Computed values

high-pressure clinoenstatite (MgSiO3) (C2/c), Ag substituting for Si, 1 in 8 by DD-RSH-CAM (remark: doubtful) → calculated widest gap near the Fermi level 4.452 eV [measured: undoped MgSiO3 (enstatite, Pbca): band gap = 8.8 eV (300 K, normal-incidence specular reflectance)]
Ti2PtPdIn2 (P-6m2) by r2SCAN+SOC → density of states within about 0.4 eV of the Fermi level 0.694 states/eV per atom
monoclinic Fr4Na3AgS4 (C2/m) by HSE06 (remark: doubtful: it includes the strain energy of another functional's geometry) → energy of formation -0.85 eV per atom
(110)-oriented chalcopyrite ZnSiSb2 surface, 8.5 Å slab by optB88-vdW → electron affinity 4.55 eV